Relaxed structures from a DFT study of these cases:
- N on O's site with added H near the interface of amorphous Al2O3 on amorphous InGa3Zn2O8
- N on O's site near the interface of amorphous Al2O3 on amorphous InGa3Zn2O8

They can include metastable forms and reference structures, such as a clean host or a free molecule. Learned potentials proposed many of the starting structures, and made any amorphous part.

A periodic cell (Al52Ga30HIn10NO157Zn20, charge +5, net moment 1 μB), relaxed in r2SCAN:
271
Lattice="11 0 0 0 11 0 0 0 25.3497" pbc="T T T"
Ga 8.308 3.881 0.241
O 7.796 9.377 0.237
O 0.272 9.897 0.299
In 2.506 3.892 0.427
O 5.568 7.142 0.649
Zn 7.324 0.294 0.674
Zn 3.595 0.72 0.752
Ga 9.542 9.137 0.9
Ga 5.525 5.214 1.018
Ga 3.453 7.301 1.009
O 8.881 5.474 1.099
O 5.783 3.217 1.232
O 3.664 5.436 1.182
In 10.933 6.203 1.216
O 1.519 7.716 1.2
O 9.035 2.837 1.589
O 0.373 1.026 1.738
Zn 10.977 2.907 1.67
O 2.97 2.323 1.752
Zn 1.474 9.647 1.884
O 3.267 10.245 1.939
O 8.946 10.549 2.163
O 6.242 0.425 2.325
O 9.815 7.812 2.276
O 0.712 4.53 2.366
Ga 6.03 2.193 2.699
Zn 8.22 6.475 2.664
O 3.928 7.798 2.798
O 5.976 5.538 2.864
Ga 10.277 0.427 3.076
Zn 8.745 3.797 3.175
O 7.193 8.027 3.154
Ga 2.802 2.073 3.531
Ga 5.577 7.303 3.461
O 0.356 9.87 3.549
In 7.291 10.034 3.517
Ga 3.873 10.031 3.622
O 4.623 2.669 3.946
O 7.304 2.665 3.944
Ga 10.625 8.13 3.899
Zn 4.715 4.712 4.021
O 0.871 6.78 3.956
Ga 1.17 4.88 4.116
O 8.768 5.353 4.213
O 10.036 1.849 4.265
Zn 2.728 7.192 4.288
O 2.931 0.501 4.447
O 1.699 3.017 4.633
O 5.439 9.768 4.553
O 3.033 5.278 4.797
O 2.95 8.954 5.032
Zn 1.487 10.293 5.041
O 8.56 10.769 5.042
Ga 8.31 1.631 5.115
O 5.141 7.149 5.314
Ga 5.398 2.585 5.649
O 10.036 8.22 5.598
Zn 10.862 2.834 5.811
O 5.846 4.367 5.808
O 0.45 4.767 5.887
Ga 4.558 8.803 6.019
O 6.611 1.294 6.061
In 7.884 5.032 6.059
O 8.804 2.934 6.445
Zn 10.814 6.564 6.475
In 2.39 4.082 6.572
Zn 4.832 5.899 6.781
In 9.123 9.672 6.767
O 1.082 10.626 6.842
O 3.984 2.439 6.904
Zn 2.553 0.898 7.041
O 4.406 10.507 7.036
Ga 6.209 10.932 7.202
O 9.194 5.953 7.319
O 1.422 7.37 7.252
O 7.099 9.352 7.31
O 1.221 2.457 7.429
O 6.479 5.985 7.844
O 4.357 8.064 7.842
Ga 1.016 9.056 7.774
O 3.359 5.248 8.054
O 9.309 0.333 8.195
In 8.28 2.158 8.341
O 10.269 8.85 8.373
O 6.273 1.184 8.664
Ga 4.602 2.028 8.662
Zn 2.705 7.082 8.665
In 6.332 7.943 8.801
Ga 3.984 9.841 8.78
Zn 9.351 5.091 8.95
O 3.325 0.794 9.101
Ga 0.715 2.663 9.176
O 2.228 9.36 9.175
O 9.994 3.216 9.291
Ga 6.162 4.907 9.294
O 7.671 3.936 9.471
O 4.896 3.531 9.61
O 5.505 9.667 9.806
Ga 9.678 7.996 9.869
Ga 9.775 0.077 9.984
O 1.778 3.942 10.026
Ga 3.505 4.702 10.01
O 7.921 7.544 10.017
O 5.005 6.154 10.11
O 10.184 6.263 10.298
O 0.479 1.109 10.372
Zn 2.073 10.921 10.401
Zn 6.432 0.244 10.539
O 8.314 1.139 10.544
O 2.159 6.95 10.63
O 10.028 9.522 10.956
In 8.725 3.078 11.239
In 0.803 5.398 11.207
Zn 8.08 6.58 11.745
O 2.93 9.994 11.828
O 3.439 2.217 11.851
O 3.631 4.88 11.94
Ga 4.694 6.441 11.946
O 10.636 3.467 12.027
Ga 2.267 8.287 11.975
O 5.513 0.743 12.136
O 8.121 4.726 12.242
Ga 0.365 1.751 12.288
N 2.68 1.518 12.359
O 6.3 7.027 12.479
O 10.282 0.452 12.903
Ga 10.023 9.415 12.911
O 3.669 7.558 12.976
O 8.669 8.055 13.006
Zn 4.527 10.129 12.991
O 0.699 8.39 13.06
O 0.56 5.63 13.231
Ga 6.262 1.761 13.428
O 8.108 2.121 13.597
O 6.001 3.578 13.622
Zn 4.162 4.119 13.612
O 1.143 2.64 13.735
Ga 6.952 8.19 13.751
Al 0.039 4.076 13.859
Al 7.785 4.086 13.855
O 6.334 9.922 13.921
H 2.59 1.008 14.277
Al 0.692 7.054 14.254
Ga 9.349 0.829 14.628
O 9.462 4.118 14.673
O 3.51 9.349 14.695
O 9.636 9.941 14.688
O 7.441 5.561 14.859
Al 3.821 7.552 14.899
O 4.211 5.651 14.993
O 2.162 0.807 15.123
O 5.421 1.299 15.108
O 2.131 6.798 15.18
O 5.784 7.549 15.192
O 3.263 3.301 15.328
O 10.373 7.154 15.389
Al 6.31 10.789 15.467
Al 1.382 2.433 15.569
O 0.879 4.228 15.598
Al 2.267 10.116 15.558
Al 2.546 5.071 15.708
Al 5.847 5.723 15.69
Al 8.83 6.322 15.727
O 10.499 1.891 15.784
O 7.918 0.365 15.927
Al 9.952 8.837 16.032
Al 4.746 2.646 16.142
O 8.276 8.039 16.126
O 0.744 9.467 16.112
Al 9.721 3.471 16.4
O 5.795 4.037 16.496
O 5.698 9.689 16.663
Al 6.634 8.114 16.796
O 8.108 2.806 17.04
O 8.981 5.099 17.024
O 3.885 7.725 17.001
O 6.612 6.273 17.288
O 2.904 10.367 17.269
Al 7.284 4.352 17.439
Al 7.972 1.13 17.525
O 1.617 2.321 17.48
O 2.557 5.202 17.479
Al 4.287 9.312 17.617
O 4.335 1.88 17.671
Al 1.041 9.537 17.857
Al 2.755 1.052 18.115
O 10.512 3.419 18.119
Al 2.811 6.849 18.099
O 10.217 9.067 18.141
Al 1.217 4.303 18.314
O 6.579 0.519 18.398
O 9.467 0.758 18.417
O 1.459 7.942 18.365
Al 0.013 1.718 18.467
O 6.876 8.445 18.541
O 1.016 0.134 18.601
O 0.178 5.716 18.573
Al 9.513 5.03 18.96
Al 7.285 6.735 19.01
Al 10.767 7.384 19.043
O 9.032 6.815 19.131
O 7.562 4.698 19.152
Al 5.238 1.476 19.251
O 4.607 9.32 19.381
Al 9.527 10.25 19.384
Al 6.455 9.914 19.585
O 3.446 0.878 19.729
O 3.549 6.685 19.685
O 1.978 4.165 19.985
O 0.604 1.872 20.166
O 6.07 2.76 20.206
O 6.018 6.343 20.178
O 8.071 10.184 20.281
Al 1.07 0.13 20.524
O 5.649 0.303 20.639
Al 6.202 4.57 20.581
Al 4.918 7.71 20.558
O 2.173 9.723 20.603
O 9.883 4.651 20.665
O 0.193 7.458 20.749
Al 3.027 5.411 20.784
O 10.539 10.291 20.785
Al 3.872 10.415 20.785
Al 1.393 2.993 21.225
O 6.271 8.769 21.204
O 4.428 4.492 21.363
Al 1.761 8.137 21.541
Al 6.665 1.619 21.601
Al 0.125 5.771 21.582
O 3.691 8.241 21.802
O 1.908 6.232 21.868
Al 7.651 9.605 21.922
O 8.342 2.308 21.969
Al 8.92 4.16 22.099
O 7.254 4.817 22.055
O 2.748 2.407 22.245
O 1.052 0.424 22.298
O 0.541 3.985 22.375
Al 10.667 10.186 22.628
O 3.941 10.905 22.566
Al 4.197 3.322 22.675
O 9.135 9.043 22.73
O 7.048 0.088 22.788
O 9.846 5.928 22.831
O 5.672 2.375 22.886
O 0.884 8.832 23.041
Al 2.523 0.82 23.094
O 5.059 6.394 23.255
Al 6.612 5.739 23.435
Al 4.249 7.891 23.445
Al 9.308 7.434 23.542
Al 8.761 1.711 23.602
Al 5.419 10.808 23.576
O 10.052 0.52 23.931
O 9.343 3.561 23.913
O 7.615 7.111 23.98
O 5.481 9.094 24.033
Al 0.11 3.977 24.055
O 4.079 3.433 24.438
O 2.955 8.009 24.633
O 2.178 0.529 24.757
Al 5.75 2.595 24.792
O 6.66 4.568 24.816
Al 1.118 8.388 24.789
O 7.563 1.952 24.902
O 5.232 0.812 25.023
O 0.945 5.186 25
O 10.319 7.712 24.975
Al 6.629 8.174 25.042
O 0.631 2.616 25.063
Al 0.465 0.755 25.258

A periodic cell (Al52Ga30HIn10NO157Zn20, charge +5, net moment 1 μB), relaxed in r2SCAN:
271
Lattice="11 0 0 0 11 0 0 0 25.3497" pbc="T T T"
Ga 8.28 3.851 0.216
O 7.763 9.368 0.229
O 0.253 9.889 0.286
In 2.479 3.882 0.41
Zn 7.259 0.273 0.638
Zn 3.573 0.723 0.739
O 5.547 7.143 0.654
Ga 9.517 9.133 0.883
Ga 5.507 5.21 0.992
Ga 3.426 7.284 1
O 8.843 5.445 1.105
O 5.759 3.21 1.214
O 3.643 5.423 1.18
In 10.897 6.191 1.202
O 1.493 7.708 1.198
O 9.018 2.82 1.571
O 0.358 1.013 1.718
Zn 10.96 2.893 1.657
O 2.942 2.32 1.753
Zn 1.464 9.632 1.863
O 3.207 10.346 2.039
O 8.929 10.532 2.155
O 6.224 0.422 2.321
O 9.782 7.796 2.262
O 0.666 4.524 2.372
Zn 8.18 6.484 2.641
Ga 6.037 2.195 2.679
O 5.959 5.538 2.845
O 3.905 7.817 2.784
Ga 10.264 0.411 3.052
Zn 8.735 3.845 3.118
O 7.165 8.031 3.168
Ga 5.549 7.298 3.442
Ga 2.792 2.061 3.529
O 0.332 9.842 3.524
In 7.277 10.038 3.511
Ga 3.853 10.059 3.685
O 4.618 2.662 3.926
O 7.318 2.691 3.91
Ga 10.598 8.096 3.879
Zn 4.689 4.706 3.984
O 0.871 6.776 3.954
Ga 1.154 4.879 4.11
O 8.778 5.377 4.192
O 10.059 1.825 4.254
Zn 2.726 7.189 4.278
O 2.886 0.532 4.572
O 1.699 3.021 4.626
O 5.429 9.788 4.59
O 3.026 5.274 4.782
O 2.942 8.95 5.046
Zn 1.401 10.194 5.042
O 8.569 10.761 5.024
Ga 8.327 1.636 5.07
O 5.117 7.145 5.306
Ga 5.439 2.612 5.608
O 10.069 8.215 5.598
Zn 10.891 2.811 5.797
O 5.88 4.385 5.773
O 6.603 1.268 5.938
O 0.452 4.766 5.891
In 7.929 5.026 6.044
Ga 4.55 8.785 6.04
O 8.812 2.927 6.419
Zn 10.845 6.57 6.502
In 2.393 4.099 6.572
Zn 2.654 0.899 6.692
Zn 4.874 5.875 6.771
In 9.165 9.677 6.751
O 1.15 10.617 6.847
O 4.03 2.446 6.878
O 4.417 10.522 7.042
Ga 6.235 10.928 7.096
O 9.217 5.945 7.33
O 1.464 7.371 7.27
O 7.135 9.361 7.299
O 1.279 2.426 7.389
Ga 1.083 9.066 7.802
O 6.503 5.954 7.862
O 4.405 8.082 7.864
O 3.407 5.226 8.047
O 9.396 0.338 8.138
In 8.358 2.156 8.331
O 10.318 8.862 8.371
O 6.342 1.193 8.555
Ga 4.643 2.007 8.61
Zn 2.759 7.07 8.674
In 6.381 7.937 8.78
Ga 4.041 9.889 8.811
Zn 9.373 5.07 8.962
Ga 0.765 2.623 9.137
O 2.293 9.351 9.204
O 3.493 0.765 9.252
O 10.048 3.202 9.282
Ga 6.196 4.88 9.32
O 7.704 3.901 9.503
O 4.933 3.468 9.658
O 5.578 9.661 9.838
Ga 9.872 0.025 9.919
Ga 9.738 7.968 9.855
O 1.817 3.908 9.998
Ga 3.533 4.668 10.008
O 7.972 7.527 9.986
O 5.001 6.112 10.108
O 10.249 6.243 10.271
Zn 6.601 0.199 10.371
O 0.527 1.084 10.35
Zn 2.14 10.95 10.415
O 8.408 1.087 10.482
O 2.178 6.888 10.632
O 10.088 9.492 10.933
In 0.812 5.316 11.218
H 5.419 2.175 11.314
In 8.762 3.016 11.283
Zn 8.064 6.613 11.737
O 5.8 1.394 11.752
O 3.646 4.857 11.947
Ga 4.645 6.457 11.938
Ga 2.171 8.244 11.934
O 2.812 9.963 11.877
O 10.702 3.397 12.037
O 8.22 4.76 12.202
Ga 0.405 1.671 12.29
N 2.679 1.878 12.356
O 6.262 7.059 12.421
O 10.263 0.411 12.876
Ga 10.016 9.421 12.906
O 3.475 1.374 13.019
O 3.663 7.643 12.972
O 8.583 8.156 12.957
O 0.631 8.305 13.029
Zn 4.274 9.771 13.12
O 0.579 5.557 13.243
Ga 6.336 1.898 13.475
O 8.167 2.122 13.519
O 6.066 3.706 13.613
Zn 4.179 4.168 13.64
Ga 6.872 8.264 13.673
O 1.089 2.471 13.831
Al 7.841 4.207 13.83
O 6.139 10.031 13.761
Al 0.061 3.997 13.895
Al 0.658 7.001 14.258
Ga 9.36 0.812 14.639
O 9.46 4.067 14.666
O 9.648 9.94 14.695
O 7.479 5.671 14.809
O 3.389 9.327 14.818
O 5.437 1.378 15.037
O 4.227 5.723 14.985
Al 3.761 7.549 15.005
O 2.098 6.766 15.185
O 5.804 7.633 15.151
O 3.289 3.388 15.28
O 10.349 7.16 15.391
Al 6.223 10.817 15.398
O 0.881 4.196 15.592
Al 1.36 2.398 15.665
Al 2.535 5.058 15.72
Al 5.873 5.779 15.65
Al 2.242 10.235 15.697
O 10.451 1.87 15.839
Al 8.798 6.396 15.794
O 7.848 0.354 15.86
O 2.289 0.935 15.877
Al 4.724 2.695 16.106
Al 9.992 8.864 16.066
O 8.302 8.112 16.175
O 0.73 9.481 16.153
Al 9.648 3.447 16.414
O 5.787 4.091 16.441
O 5.649 9.713 16.615
Al 6.65 8.171 16.777
O 8.02 2.777 17.003
O 8.922 5.085 16.994
O 3.924 7.651 17.01
O 6.625 6.325 17.242
Al 7.247 4.338 17.427
O 2.865 10.164 17.439
Al 7.914 1.098 17.491
O 2.551 5.186 17.486
O 4.333 1.908 17.606
O 1.547 2.52 17.654
Al 4.309 9.239 17.655
Al 2.693 1.058 17.882
Al 1.083 9.523 17.914
Al 2.802 6.816 18.112
O 10.351 3.41 18.151
O 10.221 9.047 18.165
Al 1.214 4.26 18.331
O 6.527 0.498 18.384
O 9.402 0.739 18.397
O 1.432 7.881 18.351
O 0.959 0.183 18.549
Al 10.942 1.745 18.497
O 6.841 8.473 18.528
O 0.149 5.67 18.559
Al 9.486 4.992 18.951
Al 7.259 6.747 18.986
Al 10.751 7.35 19.022
O 7.509 4.698 19.133
O 9.006 6.793 19.096
Al 5.166 1.482 19.202
O 4.608 9.29 19.415
Al 9.503 10.237 19.366
O 3.399 0.871 19.595
Al 6.43 9.931 19.597
O 3.523 6.685 19.706
O 1.941 4.188 20.024
O 0.515 1.878 20.203
O 6.011 2.766 20.178
O 5.995 6.359 20.162
O 8.049 10.19 20.281
Al 1.043 0.146 20.48
O 2.137 9.718 20.548
O 5.601 0.321 20.622
Al 6.165 4.578 20.558
Al 4.895 7.721 20.575
O 9.841 4.655 20.67
O 0.167 7.436 20.734
Al 3.821 10.459 20.71
Al 2.994 5.422 20.811
O 10.52 10.288 20.764
Al 1.358 2.99 21.224
O 6.26 8.768 21.228
O 4.406 4.508 21.375
Al 1.734 8.13 21.523
Al 6.62 1.63 21.56
Al 0.098 5.76 21.58
O 3.647 8.226 21.807
O 8.297 2.308 21.946
O 1.874 6.238 21.896
Al 7.642 9.606 21.918
O 7.218 4.816 22.04
Al 8.88 4.148 22.087
O 2.722 2.396 22.231
O 1.042 0.4 22.275
O 0.516 3.982 22.378
O 3.911 10.897 22.523
Al 10.656 10.179 22.598
Al 4.167 3.314 22.659
O 9.121 9.04 22.724
O 7.035 0.096 22.777
O 9.826 5.919 22.842
O 5.637 2.361 22.871
O 0.861 8.823 23.029
Al 2.501 0.805 23.074
O 5.034 6.404 23.279
Al 6.586 5.739 23.418
Al 4.213 7.897 23.44
Al 9.286 7.43 23.53
Al 5.388 10.807 23.534
Al 8.71 1.677 23.568
O 10.028 0.515 23.908
O 9.309 3.543 23.898
Al 0.072 3.973 24.047
O 7.592 7.107 23.971
O 5.445 9.101 24.029
O 4.051 3.423 24.427
O 2.93 8.018 24.642
O 2.161 0.519 24.744
Al 5.721 2.586 24.771
O 6.634 4.563 24.799
Al 1.09 8.381 24.774
O 7.53 1.943 24.886
O 5.206 0.796 25.004
O 0.915 5.176 25.002
O 10.29 7.707 24.972
Al 6.596 8.169 25.022
O 0.612 2.611 25.052
Al 0.441 0.748 25.234

A periodic cell (Al52Ga30HIn10NO157Zn20, charge +4, net moment 2 μB), relaxed in r2SCAN:
271
Lattice="11 0 0 0 11 0 0 0 25.3497" pbc="T T T"
Ga 8.287 3.874 0.222
O 7.771 9.378 0.232
O 0.254 9.899 0.281
In 2.488 3.895 0.409
Zn 7.26 0.283 0.626
O 5.545 7.158 0.646
Zn 3.569 0.711 0.723
Ga 9.525 9.137 0.892
Ga 5.509 5.225 1.001
Ga 3.437 7.313 1.004
O 8.868 5.463 1.1
O 5.763 3.219 1.21
O 3.647 5.443 1.17
In 10.921 6.202 1.215
O 1.5 7.718 1.197
O 9.024 2.832 1.566
O 0.366 1.012 1.725
O 2.954 2.317 1.723
Zn 10.965 2.894 1.658
Zn 1.454 9.66 1.866
O 3.267 10.205 1.88
O 8.949 10.539 2.155
O 6.232 0.424 2.306
O 9.81 7.811 2.275
O 0.694 4.518 2.362
Ga 6.035 2.196 2.672
Zn 8.215 6.475 2.658
O 5.969 5.548 2.847
O 3.922 7.798 2.802
Ga 10.277 0.412 3.074
Zn 8.748 3.817 3.142
O 7.197 8.025 3.141
Ga 2.807 2.064 3.505
Ga 5.58 7.312 3.466
In 7.293 10.036 3.494
O 0.365 9.864 3.555
Ga 3.872 9.981 3.569
O 4.622 2.68 3.911
O 7.318 2.676 3.903
O 0.872 6.766 3.94
Ga 10.632 8.121 3.895
Zn 4.718 4.717 4.008
Ga 1.17 4.866 4.106
O 8.773 5.355 4.208
O 10.047 1.847 4.251
Zn 2.722 7.177 4.289
O 2.948 0.47 4.37
O 5.437 9.712 4.505
O 1.709 3.001 4.62
O 3.031 5.268 4.78
O 2.951 8.935 5.028
Zn 1.516 10.299 5.039
O 8.586 10.762 5.006
Ga 8.312 1.63 5.081
O 5.152 7.128 5.321
Ga 5.402 2.578 5.607
O 10.049 8.195 5.599
Zn 10.879 2.817 5.799
O 5.869 4.353 5.788
O 6.58 1.235 5.918
O 0.457 4.759 5.879
Ga 4.558 8.784 6.008
In 7.912 5.014 6.062
O 8.793 2.923 6.424
Zn 10.833 6.555 6.502
In 2.396 4.08 6.569
In 9.167 9.676 6.742
Zn 4.865 5.866 6.785
O 1.121 10.614 6.844
O 4.001 2.435 6.873
O 4.444 10.476 7.009
Zn 2.554 0.902 7.095
Ga 6.244 10.916 7.119
O 9.216 5.926 7.339
O 1.434 7.375 7.284
O 7.139 9.34 7.277
O 1.232 2.454 7.416
Ga 1.065 9.068 7.823
O 6.499 5.944 7.868
O 4.386 8.053 7.856
O 3.396 5.237 8.027
O 9.339 0.34 8.112
In 8.351 2.178 8.352
O 10.302 8.89 8.398
O 6.343 1.2 8.553
Ga 4.673 2.039 8.607
Zn 2.733 7.056 8.677
In 6.376 7.925 8.767
Ga 4.031 9.834 8.771
Zn 9.34 5.101 9.003
O 3.427 0.783 9.062
Ga 0.733 2.641 9.18
O 2.279 9.391 9.209
O 10.022 3.232 9.302
Ga 6.187 4.886 9.345
O 7.692 3.91 9.525
O 4.906 3.503 9.624
O 5.581 9.677 9.778
Ga 9.893 0.037 9.886
O 1.78 3.985 9.942
Ga 9.718 7.989 9.883
Ga 3.515 4.685 10.016
O 7.955 7.524 9.99
O 4.999 6.118 10.135
O 0.495 1.049 10.241
O 10.223 6.266 10.317
Zn 6.647 0.174 10.358
Zn 2.215 0.04 10.469
O 8.414 1.09 10.477
O 2.157 6.909 10.629
O 10.048 9.516 10.945
In 0.805 5.331 11.248
In 8.82 2.998 11.306
H 4.89 1.378 11.743
Zn 8.091 6.594 11.746
N 2.52 1.759 11.819
O 2.947 9.936 11.835
O 5.814 1.111 11.869
O 3.604 4.867 11.948
Ga 2.22 8.256 11.936
O 10.752 3.413 12.042
Ga 4.668 6.415 11.988
O 8.226 4.736 12.212
Ga 0.566 1.718 12.357
O 6.289 7.032 12.444
O 3.444 1.922 12.618
O 10.368 0.453 12.899
Ga 10.041 9.449 12.898
O 3.679 7.621 12.993
O 8.625 8.131 12.967
O 0.67 8.341 13.032
Zn 4.342 9.781 13.14
O 0.577 5.582 13.276
Ga 6.348 1.868 13.481
O 8.178 2.124 13.517
O 6.037 3.669 13.615
Zn 4.078 3.981 13.579
Ga 6.916 8.226 13.704
Al 7.826 4.177 13.831
O 6.191 9.974 13.817
O 1.063 2.536 13.927
Al 0.067 4.022 13.942
Al 0.674 7.036 14.268
Ga 9.412 0.838 14.644
O 9.452 4.073 14.686
O 9.632 9.954 14.679
O 7.465 5.646 14.812
O 3.4 9.332 14.817
O 5.429 1.35 15.04
O 4.204 5.692 14.962
Al 3.77 7.539 14.988
O 2.1 6.794 15.215
O 5.788 7.598 15.158
O 3.26 3.375 15.334
O 10.347 7.175 15.387
Al 6.251 10.805 15.418
Al 5.845 5.746 15.633
Al 1.398 2.438 15.689
O 0.866 4.246 15.67
Al 2.545 5.077 15.733
Al 2.246 10.242 15.687
Al 8.802 6.381 15.771
O 7.866 0.371 15.871
O 2.28 0.937 15.914
O 10.444 1.869 15.912
Al 9.973 8.872 16.048
Al 4.722 2.677 16.107
O 8.279 8.1 16.146
O 0.721 9.492 16.134
Al 9.655 3.459 16.433
O 5.78 4.074 16.444
O 5.657 9.703 16.626
Al 6.629 8.14 16.775
O 8.02 2.797 17.023
O 8.925 5.101 17.004
O 3.938 7.648 17.023
O 6.612 6.3 17.246
Al 7.239 4.358 17.427
O 2.86 10.153 17.438
Al 7.923 1.114 17.495
O 2.57 5.199 17.505
O 4.338 1.895 17.612
O 1.555 2.531 17.677
Al 4.309 9.239 17.653
Al 2.691 1.055 17.877
Al 1.075 9.528 17.892
Al 2.803 6.83 18.117
O 10.352 3.426 18.171
O 10.211 9.054 18.152
Al 1.213 4.276 18.317
O 1.428 7.894 18.349
O 6.536 0.499 18.385
O 9.399 0.753 18.416
O 0.955 0.182 18.545
Al 10.945 1.753 18.481
O 6.841 8.46 18.525
O 0.15 5.685 18.561
Al 9.49 5.001 18.951
Al 7.258 6.741 18.988
Al 10.749 7.361 19.021
O 7.508 4.705 19.14
O 9.005 6.801 19.108
Al 5.168 1.48 19.201
O 4.612 9.294 19.415
Al 9.505 10.244 19.362
O 3.396 0.868 19.597
Al 6.434 9.928 19.587
O 3.516 6.701 19.717
O 1.931 4.202 20.026
O 0.514 1.879 20.197
O 6.011 2.768 20.178
O 5.99 6.361 20.164
O 8.051 10.184 20.276
Al 1.044 0.15 20.47
O 5.604 0.321 20.62
Al 6.165 4.581 20.558
Al 4.895 7.725 20.576
O 2.138 9.722 20.553
O 9.842 4.667 20.674
O 0.172 7.444 20.734
Al 3.822 10.459 20.708
Al 2.99 5.428 20.811
O 10.522 10.287 20.76
Al 1.352 2.996 21.215
O 6.262 8.768 21.229
O 4.404 4.513 21.37
Al 1.738 8.137 21.523
Al 6.623 1.633 21.557
Al 0.1 5.768 21.579
O 3.651 8.24 21.81
O 8.3 2.317 21.945
O 1.876 6.245 21.903
Al 7.643 9.609 21.915
O 7.219 4.822 22.042
Al 8.882 4.157 22.087
O 2.721 2.405 22.224
O 1.039 0.407 22.266
O 0.515 3.985 22.378
O 3.911 10.907 22.52
Al 10.658 10.187 22.593
Al 4.168 3.319 22.653
O 9.123 9.048 22.725
O 7.035 0.1 22.771
O 9.831 5.93 22.844
O 5.641 2.37 22.866
O 0.862 8.831 23.029
Al 2.498 0.814 23.063
O 5.04 6.413 23.269
Al 6.591 5.75 23.42
Al 4.218 7.905 23.441
Al 9.292 7.44 23.536
Al 5.389 10.816 23.529
Al 8.717 1.694 23.569
O 10.029 0.526 23.904
O 9.31 3.556 23.897
Al 0.074 3.982 24.048
O 7.596 7.119 23.972
O 5.451 9.111 24.026
O 4.057 3.436 24.419
O 2.931 8.022 24.635
O 2.153 0.535 24.729
Al 5.724 2.596 24.769
O 6.643 4.581 24.804
Al 1.096 8.391 24.776
O 7.533 1.954 24.882
O 5.211 0.807 24.994
O 0.921 5.182 25
O 10.296 7.715 24.976
Al 6.601 8.182 25.024
O 0.602 2.618 25.054
Al 0.439 0.757 25.233
